| compound | case | theory | remark | result |
|---|---|---|---|---|
| elementary step CH2ICHO* + * → CH2ICO* + H* on Ru(0001) | - | rev-vdW-DF2 | a reactant or product has no intact minimum; further bonds break past the saddle | length of the breaking C-H bond in the transition state 1.60 Å; transition-state imaginary-mode wavenumber with immobile slab atoms, sign dropped 659 cm-1; Bader charge on the adsorbate in the transition state (net) -0.48 e; zero-point energy contribution to the forward activation barrier -0.14 eV |
| formation of cyclo[C(CCH2)CHCH(O)CHCHCH]* and H* from cyclo[C(CHCH2)CHCH(O)CHCHCH]* on the Mo(111) facet | - | rev-vdW-DF2 | - | length of the breaking C-H bond in the transition state 1.64 Å; transition-state imaginary-mode wavenumber with immobile slab atoms, sign dropped 1125 cm-1; Bader charge on the adsorbate in the transition state (net) -2.25 e; zero-point energy contribution to the forward activation barrier -0.17 eV |
| dissociation of adsorbed CH3CH into adsorbed CH3C and adsorbed H on the Si-terminated (021) surface of C49-TiSi2 (indexed with a < c < b) | - | rev-vdW-DF2 | - | length of the breaking C-H bond in the transition state 1.63 Å; transition-state imaginary-mode wavenumber with immobile slab atoms, sign dropped 891 cm-1; Bader charge on the adsorbate in the transition state (net) -1.49 e; zero-point energy contribution to the forward activation barrier -0.14 eV |
| reaction (Cp)* → cyclo[CCHCHCHCH]* + H* on Rh(111) precovered with 3.0 I per nm² | cell cross-section 1.01 nm^2 | rev-vdW-DF2 | - | length of the breaking C-H bond in the transition state 1.71 Å; transition-state imaginary-mode wavenumber with immobile slab atoms, sign dropped 790 cm-1; Bader charge on the adsorbate in the transition state (net) -0.26 e; zero-point energy contribution to the forward activation barrier -0.18 eV |
| reaction tmeda* → CH3N(CH2)CH2CH2N(CH3)CH3* + H* on Al/Co-terminated CoAl(110) | tmeda: tetramethylethylenediamine | rev-vdW-DF2 | - | length of the breaking C-H bond in the transition state 1.46 Å; transition-state imaginary-mode wavenumber with immobile slab atoms, sign dropped 925 cm-1; Bader charge on the adsorbate in the transition state (net) -0.46 e; zero-point energy contribution to the forward activation barrier -0.15 eV |
| reaction MeCpH* → (MeCp)* + H* on Ir(111) | MeCpH: 1-methylcyclopentadiene | rev-vdW-DF2 | - | length of the breaking C-H bond in the transition state 1.46 Å; transition-state imaginary-mode wavenumber with immobile slab atoms, sign dropped 714 cm-1; Bader charge on the adsorbate in the transition state (net) 0.00 e; zero-point energy contribution to the forward activation barrier -0.12 eV |
| reaction Ta((CH3)3CN)(N(CH3)2)3* → Ta((CH3)3CN)(CH3NCH2)(N(CH3)2)2* + H* on N-terminated ε-TaN(10-11) | - | rev-vdW-DF2 | - | length of the breaking C-H bond in the transition state 1.43 Å; transition-state imaginary-mode wavenumber with immobile slab atoms, sign dropped 986 cm-1; Bader charge on the adsorbate in the transition state (net) -0.42 e; zero-point energy contribution to the forward activation barrier -0.18 eV |
| the reaction Co(Me-amd)* + O* → Co(CH3NC(CH3)NCH2)* + OH* on Co(0001) | Me-amd: N,N'-dimethylacetamidinate | rev-vdW-DF2 | - | length of the breaking C-H bond in the transition state 1.48 Å; forming H-O bond distance at the TS 1.15 Å; transition-state imaginary-mode wavenumber with immobile slab atoms, sign dropped 1202 cm-1; Bader charge on the adsorbate in the transition state (net) -1.16 e; zero-point energy contribution to the forward activation barrier -0.21 eV |
| CH3CH(ads) → CH3C(ads) + H(ads) on NiAl(110) with mixed Al/Ni termination | - | rev-vdW-DF2 | - | length of the breaking C-H bond in the transition state 1.58 Å; transition-state imaginary-mode wavenumber with immobile slab atoms, sign dropped 735 cm-1; Bader charge on the adsorbate in the transition state (net) -1.15 e; zero-point energy contribution to the forward activation barrier -0.12 eV |
| the reaction CH3C(CH)O* + O* → CH3C(C)O* + OH* on Cu(111) | - | rev-vdW-DF2 | - | length of the breaking C-H bond in the transition state 1.43 Å; forming H-O bond distance at the TS 1.26 Å; transition-state imaginary-mode wavenumber with immobile slab atoms, sign dropped 1595 cm-1; Bader charge on the adsorbate in the transition state (net) -1.49 e; zero-point energy contribution to the forward activation barrier -0.16 eV |
| reaction CH* → C* + H* on Si-terminated NbSi2(10-12) | - | rev-vdW-DF2 | - | length of the breaking C-H bond in the transition state 1.64 Å; transition-state imaginary-mode wavenumber with immobile slab atoms, sign dropped 1146 cm-1; Bader charge on the adsorbate in the transition state (net) -1.72 e; zero-point energy contribution to the forward activation barrier -0.15 eV |
| CH3CH(CH3)NCHCNCH(CH3)CH3(ads) → CH3CH(CH3)NCHCNC(CH3)CH3(ads) + H(ads) on Si-terminated NiSi2(111) | - | rev-vdW-DF2 | - | length of the breaking C-H bond in the transition state 1.66 Å; transition-state imaginary-mode wavenumber with immobile slab atoms, sign dropped 650 cm-1; Bader charge on the adsorbate in the transition state (net) -1.92 e; zero-point energy contribution to the forward activation barrier -0.18 eV |